Computed values

1. KSn2Sb2 in #12: r²SCAN+rVV10 density 5.18 g/cm³, states at Fermi level 0.219 per eV per atom
2. TiTa2O3 in #123: r2SCAN meta-GGA density 10.56 g/cm³, energy above competing phases 45 meV/atom, cohesive energy 7.24 eV/atom, states at Fermi level 0.16 per eV per atom
3. LiTi2CO2 in #36, NM calculation: r2SCAN meta-GGA density 4.22 g/cm³, cohesive energy 6.29 eV/atom, states at Fermi level 0.202 per eV per atom
4. Bi3Ga5O12 in C2/c: r²SCAN+rVV10 density 7.69 g/cm³, energy above competing phases 130 meV/atom, cohesive energy 4.58 eV/atom
5. Ti4WC5 in #87: r2SCAN meta-GGA density 7.15 g/cm³, cohesive energy 7.32 eV/atom, states at Fermi level 0.259 per eV per atom
6. Na2NbSe2 in #160: r²SCAN+rVV10 density 4.22 g/cm³, energy above competing phases 220 meV/atom, cohesive energy 3.81 eV/atom, states at Fermi level 0.13 per eV per atom
7. Ca7AgCu6O12Cl4 in #38: r²SCAN+rVV10 density 4.56 g/cm³, energy above competing phases 37 meV/atom, cohesive energy 4.77 eV/atom, states at Fermi level 0.13 per eV per atom
8. La17ScRuZn17Si18 in #8: r2SCAN meta-GGA density 5.67 g/cm³, energy above competing phases 43 meV/atom, cohesive energy 4.14 eV/atom, states at Fermi level 0.54 per eV per atom